Simulation summary

At the LAK on r²SCAN geometries level, a Zn atom (bonded to 4 O; 2.90 Å from the defect) at interstitial H (charge -1; as H on metal; nearest metals Zn at 1.7 Å, Ga at 1.7 Å, Zn at 2.5 Å, Zn at 2.9 Å and Zn at 3.1 Å) in amorphous In-Ga-Zn oxide (In:Ga:Zn = 1:3:6) (remark: such values missed their lab check; a learned potential made the glass; usually not the lowest form at this charge) shows a quadrupole coupling C_Q of ⁶⁷Zn of 23.1 MHz. According to HSE06 on r²SCAN geometries, an O atom (bonded to 4 In; 3.14 Å from the defect) at an O vacancy (charge 0; the missing O was bonded to 1 In and 2 Zn; nearest metals Zn at 1.6 Å, Zn at 1.6 Å, In at 1.8 Å, In at 3.1 Å and In at 3.6 Å) in indium zinc oxide (amorphous, 5 In per 1 Zn) (remark: such values missed their lab check; a learned potential made the glass; the sign means little, as η is near 1) has a quadrupole coupling C_Q of ¹⁷O of 1.62 MHz. According to PBEsol on HSE06 geometries, the magnesium-aluminum pair (Mg_C–Al_C) in C (Fd-3m) (charge +1, spin 1, about C3v symmetry, nucleus: Mg with 6 C at 1.99 to 2.25 Å and 1 Al at 2.12 Å, part of the defect, 1.99 Å from the atom with the most spin) (remark: the isotropic part lacks core polarization) has an isotropic ²⁵Mg hyperfine coupling a of 6.05 MHz and an axial ²⁵Mg hyperfine coupling b (A∥ = a + 2b) of 1.45 MHz. At the r²SCAN level, an O atom (bonded to 3 In and 1 Zn; 3.44 Å from the defect) at interstitial H (charge -1; as H on metal; nearest metals In at 1.9 Å, In at 2.0 Å, In at 2.2 Å, In at 3.0 Å and Zn at 3.3 Å) in indium zinc oxide (amorphous, 2 In per 1 Zn) (remark: not checked against measurements; a learned potential made the glass; usually not the lowest form at this charge; includes a lasting rearrangement of the glass; without the cell's charged background, about 0.2 eV higher per unit of positive charge; with the core hole its sign may differ) shows an initial-state O 1s binding-energy shift (relative to its element's mean in the defect-free film) of 0.20 eV and an initial-state O 1s binding-energy shift (relative to the same atom without the defect) of -0.10 eV. At the LC-ωPBE-D3(BJ)/SMD//B3LYP-D4 with no outer waters level, the aqueous conversion of [Co(C2H8N2)3]²⁺ (octahedral, quartet, ligand bound by 6 amine N) to [Co(C2H8N2)3(H2O)]²⁺ (octahedral, quartet, ligand bound by 5 amine N) (balanced by liquid water; ligand, in any protonation state: ethylenediamine) (remark: not checked against measurements) shows a standard Gibbs energy change at 25 °C of 37.6 kJ/mol. According to PBEsol, polar Pca2₁ orthorhombic ZrO2 (coherent with the (011) plane of the polar phase at +1% biaxial strain, in its own most stable orientation) (remark: not checked against measurements) has a shortest edge of the pseudocubic cell of 5.051 Å, a middle edge of the pseudocubic cell of 5.078 Å and a longest edge of the pseudocubic cell of 5.309 Å. At the HSE06 ΔSCF on r²SCAN geometries level, a Zn atom (neighbours O at 1.91 and 1.94 Å; H at 1.55 Å; nearest metal Zn at 2.95 Å; 1.55 Å from the defect) at an O vacancy with one H 2.1 Å away (charge -1; as H on metal; the missing O was bonded to 1 Ga and 3 Zn; the metals nearest to the vacant site are Ga at 1.7 Å, Zn at 1.8 Å, Zn at 2.0 Å, Zn at 2.6 Å and Zn at 2.7 Å) in amorphous InGaZnO4 quenched at 270 K/ps (remark: not checked against measurements; a learned potential made the glass; it may ionize in a larger cell; metals trap two of the electrons, and in HSE06 such forms are almost never as stable as charge +1; includes a lasting rearrangement of the glass; without the cell's charged background, about 0.2 eV higher per unit of positive charge) shows a core-level Zn 2p binding-energy shift (relative to its element's mean in the defect-free film) of 0.08 eV. At the r²SCAN on HSE06 geometries level, a strontium-for-gallium substitution in hexagonal GaN (charge 0, spin 1/2, about Cs symmetry, nucleus: Sr with 5 N at 2.31 to 3.05 Å, part of the defect, 2.32 Å from the atom with the most spin) shows a quadrupole coupling eQVzz/h of ⁸⁷Sr of 51.9 MHz and a net spin on the atom (in its Voronoi cell) of 0.045 electrons. At the ωB97M-V/SMD//B3LYP-D4 with 12 explicit outer waters level, the redox pair [Co(C2O4)(H2O)4]⁺/[Co(C2O4)(H2O)4]⁰ (aqueous, n = 1) (ligand, in any protonation state: oxalate) (remark: the method's mean absolute error on like measurements is 0.19 V) shows a standard reduction potential vs SHE of 1.53 V. According to RPBE//rev-vdW-DF2, CO-precovered Rh(211) (5.6 CO per nm²) with adsorbed CO2 (supercell area of 1.07 nm²) (remark: the same calculation in rev-vdW-DF2 missed its lab check on clean surfaces; it binds differently on the clean surface) has a change in adsorption energy from the clean surface (positive if weaker) of -0.27 eV. According to r²SCAN, wurtzite Zn0.67Mg0.33O with Be on 4.17% of the cation sites (stress-free, one quasi-random Zn30Mg16Be2O48 cell, lowest unconstrained path found for polarization reversal in 48 formula units) (remark: not checked against measurements) has a switching barrier of 51.7 meV per formula unit. At the r²SCAN+rVV10 level, wurtzite ZnO co-doped with Na (16.7% of cation sites) and Ga (16.7% of cation sites) (cell relaxed to zero stress, single Zn32Na8Ga8O48 SQS, all units switched together via the layered hexagonal phase) shows a volume per cation site (at the transition state) of 23.04 Å³, a c/a ratio (at the transition state) of 1.302 and a calculated band gap (at the transition state) of 1.05 eV.